Simulation summary

With r²SCAN+U, we obtain for MnTiSb2O8 (Cmmm) a size of the spin moment per manganese atom with spin-orbit interaction included of 4.19 μ_B.
With DFT (r2SCAN), we obtain for Na3Ce2NpS6 (C2/m) a size of the spin moment per cerium atom with spin-orbit interaction included of 1.01 μ_B, a size of the spin moment per neptunium atom with spin-orbit interaction included of 3.47 μ_B and a net μ_spin (SOC) of 5.86 μB per formula unit.
With DFT (r2SCAN), we obtain for Ir2MoSi (P4/mmm) a size of the spin moment per molybdenum atom with spin-orbit interaction included of 0.72 μ_B.
With r²SCAN+U, we obtain for NpCl4 (I41/amd) a size of the spin moment per neptunium atom with spin-orbit interaction included of 2.73 μ_B and a net μ_spin (SOC) of 2.86 μB per formula unit.
With DFT (r2SCAN), we obtain for Co2HfSi (Cmcm) a size of the spin moment per cobalt atom with spin-orbit interaction included of 1.24 μ_B.
Calculations on MnWN2 (Pbcm) with DFT (r2SCAN) yield a size of the spin moment per manganese atom with spin-orbit interaction included of 3.86 μ_B.
With r²SCAN+rVV10, we obtain for Hg6TiAs4Cl7 (Pa-3) a size of the spin moment per titanium atom with spin-orbit interaction included of 0.79 μ_B.
With r²SCAN+U, we obtain for TlSr2FeO5 (Cmc21) a size of the spin moment per iron atom with spin-orbit interaction included of 3.70 μ_B.
Calculations on Ti2MnFeIr2Ga2 (P-4m2) with DFT (r2SCAN) yield a size of the spin moment per manganese atom with spin-orbit interaction included of 3.64 μ_B and a net μ_spin (SOC) of 3.13 μB per formula unit.
With r²SCAN+rVV10, we obtain for U(P2S6)2 (I41/a) a size of the spin moment per uranium atom with spin-orbit interaction included of 1.77 μ_B and a net μ_spin (SOC) of 1.91 μB per formula unit.
With DFT (r2SCAN), we obtain for RbPaV2O7 (P4/mmm) a size of the spin moment per vanadium atom with spin-orbit interaction included of 0.62 μ_B.
With DFT (r2SCAN), we obtain for Mg4NiPt5 (P4/mmm) a size of the spin moment per nickel atom with spin-orbit interaction included of 1.02 μ_B and a net μ_spin (SOC) of 1.35 μB per formula unit.
With DFT (r2SCAN), we obtain for UMnAl2 (Cmcm) a size of the spin moment per uranium atom with spin-orbit interaction included of 0.98 μ_B, a size of the spin moment per manganese atom with spin-orbit interaction included of 0.68 μ_B and a net μ_spin (SOC) of 1.01 μB per formula unit.
With r²SCAN+U, we obtain for Fr2RbFeF6 (Fm-3m) a size of the spin moment per iron atom with spin-orbit interaction included of 4.10 μ_B and a net μ_spin (SOC) of 5.00 μB per formula unit.
Calculations on FeIr2 (C2/m) with DFT (r2SCAN) yield a size of the spin moment per iron atom with spin-orbit interaction included of 3.06 μ_B.
Calculations on Ra2CmRuO6 (Fm-3m) with DFT (r2SCAN) yield a size of the spin moment μ_S per curium atom with spin-orbit interaction included of 6.01 μ_B, a size of the spin moment per ruthenium atom with spin-orbit interaction included of 1.51 μ_B and a net μ_spin (SOC) of 3.83 μB per formula unit.
Calculations on Hf2CuAg3 (P4mm) with DFT (r2SCAN) yield a size of the spin moment per hafnium atom with spin-orbit interaction included of 0.20 μ_B and a net μ_spin (SOC) of 0.79 μB per formula unit.
Calculations on Rb2PuZrTe4 (P2/m) with r²SCAN+rVV10 yield a size of the spin moment per plutonium atom with spin-orbit interaction included of 4.89 μ_B, a size of the spin moment per zirconium atom with spin-orbit interaction included of 0.49 μ_B and a net μ_spin (SOC) of 5.85 μB per formula unit.
Calculations on RbSn2VF8 (P-1) with r²SCAN+U+rVV10 yield a size of the spin moment per vanadium atom with spin-orbit interaction included of 1.52 μ_B and a net μ_spin (SOC) of 2.00 μB per formula unit.
Calculations on Hf3NiRu2 (P4/mmm) with DFT (r2SCAN) yield a size of the spin moment per nickel atom with spin-orbit interaction included of 0.62 μ_B.
With r²SCAN+U, we obtain for CsNpO2(CO3) (P63/mmc) a size of the spin moment per neptunium atom with spin-orbit interaction included of 1.50 μ_B and a net μ_spin (SOC) of 1.94 μB per formula unit.
Calculations on Ni2IrGe (P4/mmm) with DFT (r2SCAN) yield a size of the spin moment per nickel atom with spin-orbit interaction included of 0.44 μ_B and a net μ_spin (SOC) of 0.87 μB per formula unit.
Calculations on Ru2Sb3Te (Pm) with DFT (r2SCAN) yield a size of the spin moment per ruthenium atom with spin-orbit interaction included of 0.41 μ_B.
With r²SCAN+U, we obtain for Ni2Fe3Sn(PO4)6 (R3) a size of the spin moment per nickel atom with spin-orbit interaction included of 1.75 μ_B, a size of the spin moment per iron atom with spin-orbit interaction included of 3.97 μ_B and a net μ_spin (SOC) of 18.56 μB per formula unit.